Computed values

[DFT-r2SCAN] YbPdTl in P-62m, #189: color coordinate L* = 81, CIELAB a* = 5, yellowness (b*) = 8, chroma in the CIE L*a*b* colour space = 9
[DFT-r2SCAN] MnPd4Ag3 in I4/mmm, #139: Mn-3d N(E_F) per eV per Mn atom = 0.12, Pd-4d N(E_F) per eV per Pd atom = 0.29, Ag-4d N(E_F) per eV per Ag atom = 0.054
[r²SCAN+rVV10] Ba2Rh3 in P-3m1, #164: mean atomic volume = 31.2 A^3/atom
[DFT-r2SCAN] BaAu2(SO4)4 in C2/m: modulus of the sulfur nuclear quadrupole coupling e²Qq/h = 8.06 MHz, highest zero-field quadrupole resonance frequency of the S nuclei = 4.41 MHz